Simulation summary

Formula  Space group  Case  Theory  Result
SrO  P6_3/mmc  -  a calculation of effective masses (r²SCAN on HSE06's structure, without spin-orbit coupling)  holes' distance to the next band at their edge 0.00 eV
NiRu3Sb8  P2/m  -  r2SCAN  density 8.62 g/cm³; energy above competing phases 25 meV/atom; cohesive energy 3.90 eV/atom; states at Fermi level 0.27 per eV per atom
CsLa2CuSe4  Cmcm  -  r²SCAN+rVV10  net magnetic moment 0.00 μB/atom
Sr3Mg3Al8  Immm  -  r2SCAN  bulk modulus 49 GPa
TlLuZr2O6  R-3  -  r2SCAN  net magnetic moment 0.00 μB/atom
MgInAlS4  P4_122  (110) slab  r²SCAN+rVV10  surface energy 0.71 J/m2
CuInSnS4  Imma  (101) slab  r2SCAN  surface energy 0.50 J/m2
La6ThZr7N14  R-3  -  r2SCAN  volume 14.6 Å³/atom
SiC  P6_3  -  G0W0 from r²SCAN  computed least direct gap by G0W0 with spin-orbit coupling 3.74 eV; computed excess of the least direct gap over the band gap by G0W0 with spin-orbit coupling 0.09 eV
In2Ti4N3  R-3m  -  r2SCAN  volume 13.2 Å³/atom
Zr5CTe3  Pnma  -  r2SCAN  formation energy -0.88 eV/atom
ordered MoTe1.5Se0.5  Pm  -  r²SCAN+rVV10  density 7.18 g/cm³; energy above competing phases 28 meV/atom; cohesive energy 4.09 eV/atom; states at Fermi level 0.21 per eV per atom